DFT results

1. ScGe₂GaSeS₄ in #8: r²SCAN enthalpy of formation -0.77 eV atom⁻¹
2. wurtzite CdTe, +2% biaxial strain in the (11-20) plane: PBEsol+D3(BJ) elastic strain energy 5.137 meV per atom, mean biaxial stress (tension positive) 1.250 GPa
3. Ba2AgAuO4 in C2/m: SevenNet-l3i5 (machine-learned potential) bulk modulus 68 GPa
4. LuTiSbO6 in P312, on the lattice of LuHfSbO6: GGA-PBEsol wavenumber of the lowest-lying optical phonon at the Brillouin zone centre (negative if imaginary) 76.39 cm⁻¹, mean electronic dielectric constant ε_∞ 5.006, long-wavelength refractive index n_∞ averaged over polarisation directions 2.237, extraordinary minus ordinary refractive index -0.313